DFT results

crystal & system & theory & remark & isotropic aggregate bulk modulus, (K$_V$ + K$_R$)/2 [GPa] & Hill shear modulus, G$_H$ [GPa] \\
\hline
polar orthorhombic (Pca21) Hf0.5Zr0.5O2 with La on 6.25% of the cation sites and Cl on 3.12% of the anion sites & stress-free, one quasi-random Hf15Zr15La2O62Cl2 cell & r2SCAN meta-GGA & not checked against measurements & 187 & 97 \\
polar orthorhombic (Pca21) Hf0.5Zr0.5O2 with Ge on 6.25% of the cation sites and Ce on 6.25% of the cation sites & stress-free, one quasi-random Hf14Zr14Ge2Ce2O64 cell & r²SCAN+rVV10 & not checked against measurements; uncertain, as one strain is very soft & 193 & 91 \\
Si-doped polar orthorhombic Hf$_{0.75}$Zr$_{0.25}$O$_2$ (Pca2₁) with Si on 3.12% of cation sites & fully relaxed, single Hf$_{23}$Zr$_8$SiO$_{64}$ SQS & r²SCAN+rVV10 & not checked against measurements & 198 & 103 \\
polar orthorhombic (Pca21) ZrO2 with Y on 6.25% of the cation sites and Mo on 3.12% of the cation sites & stress-free, one quasi-random Zr29Y2MoO64 cell & HSE06 hybrid DFT & not checked against measurements & 173 & 95 \\
polar Pca2₁ phase of ZrO$_2$ with 3.12 cat.% Al and Cl on 1.56% of anion sites & fully relaxed, single Zr$_{31}$AlO$_{63}$Cl SQS & DFT (PBEsol) & not checked against measurements & 194 & 97 \\
polar Pca2₁ phase of HfO$_2$ with 6.25 cat.% La and H on 3.12% of anion sites & fully relaxed, single Hf$_{30}$La$_2$O$_{62}$H$_2$ SQS & r2SCAN meta-GGA & not checked against measurements & 205 & 108 \\
polar orthorhombic (Pca21) Hf0.5Zr0.5O2 with Ba on 6.25% of the cation sites and W on 6.25% of the cation sites & stress-free, one quasi-random Hf14Zr14Ba2W2O64 cell & HSE06 hybrid DFT & not checked against measurements; uncertain, as one strain is very soft & 130 & 72 \\
polar o-HfO$_2$ co-doped on the cation sublattice with Sc (9.38%) and V (9.38%) & fully relaxed, single Hf$_{26}$Sc$_3$V$_3$O$_{64}$ SQS & DFT-LDA & not checked against measurements; uncertain, as one strain is very soft & 172 & 83 \\
Se-doped monoclinic HfO$_2$ (P21/c) with Se on 3.12% of anion sites & variable-cell relaxation to zero stress, Hf$_{32}$O$_{62}$Se$_2$ supercell & r²SCAN+rVV10 & not checked against measurements & 181 & 100 \\
polar orthorhombic HfO$_2$ (space group 29) with cation-site Pr at 18.8% and compensating O vacancies on 4.69% of the O sublattice & fully relaxed, single Hf$_{26}$Pr$_6$O$_{61}$ SQS & DFT-LDA & not checked against measurements; the polar phase is strongly distorted & 215 & 93 \\
tetragonal (P42/nmc) HfO$_2$:Tb with Tb at a cation-site fraction of 18.8% and compensating V_O at an O-site fraction of 4.69% & fully relaxed, single Hf$_{26}$Tb$_6$O$_{61}$ SQS & r²SCAN+rVV10 & not checked against measurements; the tetragonal cell is distorted, and is tetragonal only on average; nearer to cubic than to tetragonal & 217 & 75 \\
baddeleyite-type (P21/c) HfO$_2$ with Mg substituting 3.12% of the cations, dopant-compensating vacancies on 1.56% of the O sites and additional uncompensated vacancies on 1.56% of the O sites & fully relaxed, single Hf$_{31}$MgO$_{62}$ SQS & r²SCAN+rVV10 & not checked against measurements & 188 & 98 \\